## amorphous indium gallium oxide with an atomic In:Ga ratio of 3:1, O atom (bonded to 2 In and 1 Ga; 2.06 Å from the defect) at an O vacancy (charge +2; the missing O was bonded to 2 In and 2 Ga; nearest metals Ga at 2.3 Å, In at 2.3 Å, Ga at 2.4 Å, In at 2.6 Å and Ga at 3.4 Å)
r2SCAN meta-GGA results
remark: not checked against measurements; a learned potential made the glass; includes a lasting rearrangement of the glass; without the cell's charged background, about 0.2 eV higher per unit of positive charge; with the core hole its sign may differ
initial-state O 1s binding-energy shift (relative to its element's mean in the defect-free film): 0.25 eV
initial-state O 1s binding-energy shift (relative to the same atom without the defect): 0.56 eV

## an adatom of Fe on free-standing monolayer h-BN
r²SCAN+rVV10 results
remark: not checked against measurements
binding energy of the free neutral atom to the sheet (positive if bound): 0.40 eV

## reaction PtO(Cp)* → Pt(Cp)* + O* on Pt(111)
harmonic transition-state theory on RPBE//rev-vdW-DF2 results
remark: an adsorbate's ring lies on the surface, and has nearly left its metal
log10 of the forward rate constant in s⁻¹ (200 °C): 11.0
log10 of the forward rate constant in s⁻¹ (300 °C): 11.5
log10 of the forward rate constant in s⁻¹ (400 °C): 11.8

## titanium (space group P6₃/mmc), one chlorine atom captured by a single vacancy, chlorine uptake from gaseous Cl₂ at a site bordered by 5 Ti, counting the cost of creating the vacancy
RPBE on rescaled r²SCAN geometries results
remark: not checked against measurements
solution energy (without zero-point energy): 0.92 eV
solution energy (with zero-point energy from r2SCAN): 0.95 eV

## amorphous In-Ga-Zn-O (In:Ga:Zn = 4:1:1), In atom (bonded to 5 O; to 6 O without the defect; 2.67 Å from the defect) at an O vacancy with one H 3.6 Å away (charge -1; as H on metal; the missing O was bonded to 2 In, 1 Ga and 1 Zn; the metals nearest to the vacant site are Zn at 1.8 Å, In at 1.8 Å, Zn at 2.5 Å, In at 2.7 Å and In at 3.5 Å)
LAK on r²SCAN geometries results
remark: such values missed their lab check, which had only other elements; a learned potential made the glass; it may ionize in a larger cell; metals trap two of the electrons, and in HSE06 such forms are almost never as stable as charge +1
quadrupole coupling C_Q of ¹¹⁵In: 203 MHz

## clean (1̄11) face of ZrO₂ in the monoclinic phase, C atom (bonded to 3 H and C; 1.9 Å above the adsorbate-free surface's top heavy atom; one of 2 alike) of intact adsorbed AlEt3, surface coverage 0.75 nm⁻²
r²SCAN ΔSCF on r²SCAN+rVV10 geometries results
remark: not checked against measurements
core-level C 1s binding-energy shift (relative to C bonded to 3 H and C in gaseous AlEt3): -0.74 eV
initial-state part of the C 1s shift (relative to C bonded to 3 H and C in gaseous AlEt3): 0.56 eV
final-state (screening) part of the C 1s shift (relative to C bonded to 3 H and C in gaseous AlEt3): -1.30 eV

## amorphous Ga-Zn oxide (Ga:Zn = 1:1), Ga atom (bonded to 5 O; 3.73 Å from the defect) at an O vacancy (charge 0; the missing O was bonded to 1 Ga and 2 Zn; nearest metals Ga at 1.5 Å, Zn at 1.6 Å, Zn at 1.7 Å, Zn at 3.5 Å and Zn at 3.6 Å)
LAK on r²SCAN geometries results
remark: such values missed their lab check; a learned potential made the glass
quadrupole coupling C_Q of ⁷¹Ga: 23.1 MHz

## baddeleyite-type hafnium oxide, cadmium-on-hafnium substitution (CdHf), charge -1, spin 1/2, about C1 symmetry, nucleus: O with 3 Hf at 2.13 to 2.20 Å and 1 Cd at 2.35 Å, 2.67 Å from the atom with the most spin
PBEsol on HSE06 geometries results
remark: this charge is never the stable one
isotropic ¹⁷O hyperfine coupling a: -2.56 MHz
axial ¹⁷O hyperfine coupling b (A∥ = a + 2b): -5.92 MHz
quadrupole coupling eQVzz/h of ¹⁷O: -0.91 MHz
net spin on the atom (in its Voronoi cell): 0.036 electrons